1. Cu4Y (I4/mmm, no. 139), lutetium-for-yttrium substitution, 25% Lu substitution: r²SCAN+SOC electronic DOS in a window of about ±0.4 eV centered on the Fermi energy 0.428 states/eV per atom
2. Ni9SbZn2 (P4/mmm, no. 123): r²SCAN+rVV10 electronic DOS in a window of about ±0.4 eV centered on the Fermi energy 0.753 states/eV per atom, spin polarization near EF -47.09 %, maximum site-projected spin moment 0.549 Bohr magnetons
3. AuSeTl (C2/m, no. 12), chlorine-for-selenium substitution, 1 in every 12 substituted: r²SCAN (remark: doubtful: the average over energy may be far from the value at the Fermi level itself, and can even change the other way) electronic DOS in a window of about ±0.4 eV centered on the Fermi energy 0.116 states/eV per atom
4. AlLa2Ru2 (C2/c, no. 15): TM electronic DOS in a window of about ±0.4 eV centered on the Fermi energy 0.678 states/eV per atom